| formula | system | method | remark | IR intensity increase ΔI per cell, as one line of the same peak height [km/mol] |
|---|---|---|---|---|
| α-cristobalite SiO2(101) with 4.9 single silanols per nm² | gain peak (mostly the umbrella of CH3 bonded to Ga) in the infrared difference spectrum (after less before, reacting groups only, field normal to the surface, 20 cm-1 line width) of the step O-H* + GaMe3 → O-GaMe2* + CH4, 1.6 nm² cell | r2SCAN+rVV10 | not checked against measurements; the product may have lower forms | 4.7 |
| NH2/NH-terminated β-Si3N4(0001) (6.0 NH2 nm⁻², 6.0 NH nm⁻²) | gain peak (mostly the C-H stretch of CH3 bonded to N) in the infrared difference spectrum (after less before, reacting groups only, field normal to the surface, 20 cm-1 line width) of the step N-H* + SiMe2(NMe2)2 → N-SiMe(NMe2)2* + CH4, 1.5 nm² cell | r2SCAN+rVV10 | not checked against measurements; the product may have lower forms | 120 |
| hydroxylated bixbyite In2O3(111), with 3.4 bridging OH per nm² | gain peak (mostly the umbrella of CH3 bonded to Si; the higher in wavenumber of 2 such) in the infrared difference spectrum (after less before, reacting groups only, field normal to the surface, 20 cm-1 line width) of the step O-H* + SiMe3(NMe2) → O-SiMe3* + HNMe2, 1.8 nm² cell | r2SCAN+rVV10 | not checked against measurements; noisy force constants; the product may have lower forms | 10 |
| hydroxylated m-HfO2(-111) surface (OH coverage: 2.3 nm⁻² terminal, 2.3 nm⁻² bridging) | gain peak (mostly the symmetric C-H stretch of CH2 bonded to C and S) in the infrared difference spectrum (after less before, reacting groups only, field normal to the surface, 20 cm-1 line width) of the step OH* + EtSH → SEt* + H2O, 1.3 nm² cell | r2SCAN+rVV10 | not checked against measurements; the product may have lower forms | 4.0 |
| clean AlN(10-10) | gain peak (mostly the scissor of NH2 bonded to Al and N) in the infrared difference spectrum (after less before, reacting groups only, field normal to the surface, 20 cm-1 line width) of the step N2H4(g) → N2H3* + H* (at two bonded surface atoms (bare Al and bare N)), 1.2 nm² cell | r2SCAN+rVV10 | not checked against measurements; the product may have lower forms | 12 |
| bare Si(100), with buckled dimers (p(2×2)) | gain peak (mostly the Mo-O stretch of O bonded to Mo) in the infrared difference spectrum (after less before, reacting groups only, field normal to the surface, 20 cm-1 line width) of the step MoO2Cl2 → MoO2Cl* + Cl*, 1.2 nm² cell | r2SCAN+rVV10 | not checked against measurements; this method's intensities are noisy on Si and Ge, and weak ones by twofold or more; the product may have lower forms | 77 |
| Ge(100)-(2×1) surface made up of H–Ge–Ge–OH dimers with all OH groups on one side of the row | gain peak (mostly the umbrella of CH3 bonded to Si) in the infrared difference spectrum (after less before, reacting groups only, field normal to the surface, 20 cm-1 line width) of the step O-H* + SiMe3(NMe2) → O-SiMe3* + HNMe2, 1.3 nm² cell | r2SCAN+rVV10 | not checked against measurements; this method's intensities are noisy on Si and Ge, and weak ones by twofold or more; the product may have lower forms | 21 |
| (0001) face of 4H-SiC with each surface silicon capped by a single hydrogen atom | gain peak (mostly the antisymmetric deformation of CH3 bonded to Si) in the infrared difference spectrum (after less before, reacting groups only, field normal to the surface, 20 cm-1 line width) of the step Si-H* + SiMe3(NMe2) → Si-SiMe3* + HNMe2, 1.0 nm² cell | r2SCAN+rVV10 | not checked against measurements; the product may have lower forms | 3.7 |
| OH-terminated α-Al2O3(0001) with 15.3 bridging OH nm⁻² | gain peak (mostly the O-H stretch of hydrogen-bonded OH bonded to two Al and Hf; the higher in wavenumber of 2 such) in the infrared difference spectrum (after less before, reacting groups only, field normal to the surface, 20 cm-1 line width) of the step O-H* + HfI4 → O-HfI3* + HI, 1.4 nm² cell | r2SCAN+rVV10 | not checked against measurements; the product may have lower forms | 7.7 |
| ZnO(0001) (wurtzite, hydroxylated, bridging OH 5.6/nm²) | gain peak (mostly the antisymmetric deformation of CH3 bonded to Si) in the infrared difference spectrum (after less before, reacting groups only, field normal to the surface, 20 cm-1 line width) of the step O-H* + SiMe3(NMe2) → O-SiMe3* + HNMe2, 1.1 nm² cell | r2SCAN+rVV10 | not checked against measurements; the slab has an unscreened polarization field; the product may have lower forms | 4.5 |
| hydroxylated m-ZrO2(-111) surface at a bridging OH coverage of 4.5 nm⁻² | gain peak (mostly the O-H stretch of OH bonded to two Zr; the lower in wavenumber of 2 such) in the infrared difference spectrum (after less before, reacting groups only, field normal to the surface, 20 cm-1 line width) of the step O-H* + HfCl4 → O-HfCl3* + HCl, 1.3 nm² cell | r2SCAN+rVV10 | not checked against measurements; the product may have lower forms | 22 |